We ran r²SCAN+rVV10 on a Janus WSSe monolayer (S-W-Se, Se facing up) on a single MoSe$_2$ layer in AbA CbC registry (anion positions in capital letters, lowest plane first, strained to remove the lattice mismatch) (remark: not checked against measurements) and found that its valence band edge E$_v$ at the zone centre relative to the vacuum above the top surface is -4.776 eV, its fraction of the VBM state localized on layer 1 from the bottom is 50 %, its fraction of the VBM state localized on layer 2 from the bottom is 50 %, its conduction band minimum at K relative to the top vacuum level is -3.641 eV, its layer 1 contribution to the CBM (layers counted from the bottom) is 0.00 % and its layer 2 contribution to the CBM (layers counted from the bottom) is 100 %. When β-MoB (r2SCAN-relaxed structure, c < a < b) is calculated with HSE06 + Boltzmann transport with a constant mean free path (remark: the same calculation in r2SCAN missed its lab check), the effective carrier density derived from the magnitude of the averaged Hall coefficient at 295 K is 8.59 ×10²² cm⁻³ and the Hall mobility at 295 K normalized to a 1 nm mean free path is 0.973 cm² V⁻¹ s⁻¹. We ran r²SCAN+rVV10 on Sn_Se in free-standing monolayer 1T-PtSe$_2$ and found that its ground-state charge for electron chemical potential at midgap is 0.00 e. When an In atom (neighbours O at 2.11, 2.13, 2.21, 2.22, 2.39 and 2.40 Å; nearest metal Ga at 3.10 Å) in amorphous 2:2:1 indium-gallium-zinc oxide (quenched, defect-free, sample ID 3) is calculated with DFT-r2SCAN (remark: not checked against measurements; a learned potential made the glass), the initial-state contribution to the In 1s binding energy shift from the average over In atoms in the defect-free film is 0.25 eV. We ran DFT-HSE06 on V_O in amorphous In-Ga-Zn-O (In:Ga:Zn = 3:2:1 at. ratio) (mean over sites, Fermi level at the conduction band minimum, against ½O$_2$) (remark: a learned potential made the glass; not checked against measurements) and found that its energy of formation for charge state +2 is 3.01 eV. When an O vacancy with added NH near the a-Al$_2$O$_3$/a-InGa$_3$Zn$_2$O$_8$ interface (distance from interface 1 into the amorphous Al$_2$O$_3$: 0.7 Å) is calculated with DFT-r2SCAN (remark: one site in one model; includes a wider rearrangement of the stack; not checked against measurements), the NH-radical binding energy (bound if >0), q = +1 before and after binding is 4.31 eV and the NH-radical binding energy (bound if >0), q = 0 before and after binding is 7.22 eV. We ran r²SCAN with HSE06 band edges on the N$_{\mathrm{O}}$ defect in wurtzite BeO (remark: this method missed its lab check on levels) and found that its zero-phonon line energy E$_{ZPL}$ for capture of an electron by the defect with charge 0 is 6.72 eV, its reorganisation energy λ for electron capture by a centre of charge 0 is 1.47 eV, its mean phonon energy ħω for electron capture at q = 0 is 108 meV, its Huang–Rhys factor S (lower bound, electron capture, q = 0) is 13.6, its configuration-coordinate crossing-point barrier for electron capture by the 0 charge state is 4.72 eV and its emission linewidth at 300 K for electron capture by the 0 charge state is 0.95 eV. When the etch step Cl(g) → Cl (on its neighbour Si), with none of the surface's bonds parted (the first reaction of Cl• near the Si-Si back bond of (*Si)2SiCl2; once the site has reacted with 1 HCl) on Si(100) 2×1 with both atoms of every dimer bearing one H (surface unit cell of 1.18 nm²) is calculated with rev-vdW-DF2//r²SCAN+rVV10 (remark: r2SCAN+rVV10 missed its lab check on barriers; a barrierless path may exist; a structure isn't fully relaxed; another bond may react more easily; its electronic state is in doubt; semilocal DFT tends to lower or remove radicals' barriers; the etchant has already bound at the start; the saddle may be that of another motion), the barrier height measured from the initial state of the reaction path is 0.02 eV. We ran r²SCAN-D4/SMD//B3LYP-D4 on the Si–O bond-breaking reaction with two HF in aqueous etching of SiO$_2$, modeled by the Si(OSiH$_3$)(OH)$_2$-OSiH$_3$ cluster (associative mechanism, not the lowest pathway located, 3 additional explicit waters, preformed etchant complex at 1 mol/L) (remark: this method missed its lab check) and found that its activation free energy at 25 °C (largest rise from the reactants or any earlier minimum) is 59.2 kJ/mol. When the P$_{\mathrm{N}}$ defect in wurtzite GaN (P6$_3$mc, hexagonal) (q = +1, S = 1/2, approximately C1 symmetry) is calculated with DD-PBE0 on HSE06 geometries, the net spin magnetization summed over all Ga sites is 0.06 electrons, the net spin magnetization summed over all N sites is 0.62 electrons and the net spin magnetization summed over all P sites is 0.32 electrons. We ran LAK on r²SCAN geometries on an O atom (bonded to 3 In at 2.11 to 2.15 Å) in amorphous 3:1:2 indium-gallium-zinc oxide (quenched, defect-free, sample ID 4) (remark: such values missed their lab check; a learned potential made the glass) and found that its ¹⁷O quadrupole coupling C_Q (eQV_zz/h) is 4.76 MHz. We ran r²SCAN+rVV10//rev-vdW-DF2 on MoH2Cp2 adsorbed on Mo(110) precovered with 11.4 NH per nm² (1.75 nm² cell) (remark: the same calculation in rev-vdW-DF2 missed its lab check on clean surfaces; it may split as it lands; an adsorbed state may be short-lived; it binds differently on the clean surface) and found that its coverage-induced change in adsorption energy from the clean surface (positive if weaker) is 2.33 eV. When layered hexagonal (held flat) GaN with Y on 8.33% of the cation sites (clamped to the wurtzite phase's (0001) plane at 0% biaxial strain, one quasi-random Ga44Y4N48 cell) is calculated with DFT (LDA) (remark: not checked against measurements), the total energy relative to the wurtzite-structure film is 505.8 meV per formula unit. When a free-standing (011) film of 4 cation layers cut from polar orthorhombic (Pca21) HfO2 (polar axis c, bare) is calculated with r²SCAN+rVV10 (remark: not checked against measurements; it may have no barrier to the lower form; only metastable), the ΔE$_{vac}$ (P+ surface minus P− surface) is -0.68 eV. When the ionizing collision of an electron with a free BBr$_2$I molecule producing BBr$_2$ + I⁺ + 2e is calculated with r²SCAN-D4//ωB97X-D3(BJ) (remark: not checked against measurements), the thermodynamic threshold energy at 0 K is 13.64 eV. When a near-interface Si dangling bond with two C and one N back-bonds at nitrided SiO2 on 4H-SiC(11-20) (0.6 Å into the 4H-SiC from interface 1, total charge 0, reaction: Si• + NH3 → Si-NH2 + H) is calculated with HISS + transition-state theory with a kT/h prefactor (remark: one path at one site in one model; the bonds that change differ from those named; not checked against measurements), the log10 of the zero-point-energy-corrected forward reaction frequency in Hz (s⁻¹) at 125 °C is -1.7, the log10 of the zero-point-energy-corrected forward reaction frequency in Hz (s⁻¹) at 400 °C is 4.5, the common logarithm of the zero-point-corrected back-reaction rate in s⁻¹ at 125 °C is 6.8 and the common logarithm of the zero-point-corrected back-reaction rate in s⁻¹ at 400 °C is 9.5. When the reaction O-[C4H12NSi]* + MoOCl4 → O-MoCl4(O[C4H12NSi])* at a full inhibitor layer of bis(dimethylamino)dimethylsilane (bound by SiMe2(NMe2)2 + H* → SiC4H12N* + C2H7N; 2.1 per nm²) on a-SiO$_2$ slab with 4.1 surface OH per nm² (at a gas pressure of 10 Pa, in a 1.45 nm² simulation cell) is calculated with transition-state theory on rev-vdW-DF2//r²SCAN+rVV10 (remark: not checked against measurements; its electronic state is in doubt; one patch of a glass that a learned potential made; the adsorbed precursor is ionized, so this holds only at about one per cell; the slab has a lower form; with estimated vibrations), the base-10 logarithm of the unimolecular rate constant from the adsorbed state in s⁻¹ at 400 °C is -4.9. We ran PBEsol on HSE06 geometries on the C$_{\mathrm{i}}$ defect in 4H-SiC (P6$_3$mc, hexagonal) (4H polytype, charge 0, spin 1, about Cs symmetry, nucleus: C with 1 C at 1.36 Å and 2 Si at 1.78 Å, part of the defect, 1.36 Å from the atom with the most spin) and found that its isotropic ¹³C hyperfine coupling constant is 7.54 MHz, its anisotropic ¹³C HFC A$_{aniso}$ (A∥ = A$_{iso}$ + 2A_aniso) is 20.3 MHz and its ∫(ρ↑ − ρ↓) dV over the atom's Voronoi cell is 0.579 electrons. We ran unimolecular rate theory on ωB97M-V//PBE0-D3(BJ) on gaseous IrF5 (10 Pa in 100 Pa of N2) (remark: this method missed its lab check on main-group rates) and found that its log10 of the upper limit to the total single-step unimolecular decomposition rate in s⁻¹ at 100 °C is -7.9, its log10 of the upper limit to the total single-step unimolecular decomposition rate in s⁻¹ at 200 °C is -3.3, its log10 of the upper limit to the total single-step unimolecular decomposition rate in s⁻¹ at 300 °C is -0.5, its log10 of the upper limit to the total single-step unimolecular decomposition rate in s⁻¹ at 400 °C is 1.3 and its lower-limit temperature for total one-step unimolecular decomposition at 0.01 s⁻¹ is 240 °C. We ran DFT-HSE06 on a water molecule taken up intact or as two OH groups by an amorphous oxide of indium, gallium and zinc in the atomic ratio 4:2:3 (mean over sites beside voids, Fermi level at the conduction band minimum, against water vapour) (remark: a learned potential made the glass; not checked against measurements, and a related check on crystals missed; without dispersion) and found that its formation energy (charge 0, as two hydroxyls) is -0.88 eV and its formation energy (charge 0, as a whole molecule) is -0.30 eV. We ran ωB97M-V/SMD//B3LYP-D4 with no outer waters on the aqueous conversion of [Co(C3H5O3)(H2O)5]⁺ (octahedral, quartet, ligand bound by 1 carboxyl O, protonated at alcohol O) to [Co(C3H5O3)(H2O)3]⁺ (trigonal bipyramidal, quartet, ligand bound by 1 alcohol OH and 1 carboxyl O, protonated at coordinated alcohol O) (balanced by liquid water; ligand, in any protonation state: L-lactate) (remark: not checked against measurements) and found that its standard Gibbs energy difference (products − reactants) at 25 °C is 6.7 kJ/mol. We ran r²SCAN + Boltzmann transport with a constant mean free path on tetragonal InCu$_2$La$_2$ (P4/mbm, tetragonal) (r2SCAN-optimized geometry) (remark: this method missed its lab check; the mean Hall coefficient's sign depends on the scattering that is assumed; the bands' parts of the mean Hall coefficient nearly cancel, so unequal scattering could change even its sign) and found that its ordinary low-field Hall coefficient R$_H$ for B ∥ a at 295 K (negative for electrons) is 0.447 ×10⁻¹⁰ m³/C, its ordinary Hall resistivity per unit field ρ$_H$/B at 295 K for weak B along c (negative for electron-like conduction) is 2.58 ×10⁻¹⁰ m³/C and its directionally averaged low-field Hall coefficient R$_0$ at T = 295 K is 1.16 ×10⁻¹⁰ m³/C. We ran harmonic transition-state theory on optB88-vdW//rev-vdW-DF2 on the fragmentation of adsorbed CH$_2$OH into CH$_2$ and OH adspecies on Si-terminated TaSi$_2$(10-12) (remark: the same calculation in rev-vdW-DF2 missed its lab check on barriers) and found that its log10 of the forward rate constant in s⁻¹ at 200 °C is 5.8, its log10 of the forward rate constant in s⁻¹ at 300 °C is 7.2 and its log10 of the forward rate constant in s⁻¹ at 400 °C is 8.1. We ran DD-PBE0 on the N_O defect in a-Ga-Zn-O (Ga/Zn = 2/1) (at an O site with original bond lengths of 1.83 and 1.94 Å (Ga–O) and 2.09 Å (Zn–O), E$_F$ at the CBM, relative to ½N$_2$ and ½O$_2$) (remark: a learned potential made the glass; not checked against measurements, and a related check on crystals missed; one site in one model; includes a lasting rearrangement of the glass) and found that its energy of formation for charge state +1 is 7.29 eV.